Calculated properties

clean (0001) surface of ruthenium, band of the symmetric C-H stretch of CH3 bonded to C (one mode per cell) at the reacting site after the step AlMe2(OiPr) → AlMe(OiPr)* + Me*, 1.0 nm² cell / r²SCAN+rVV10 (remark: the product may have lower forms) / mean length of the stretching bonds 1.093 Å / Cartesian force constant between the bond's two atoms (along the bond) 29.9 eV/Å²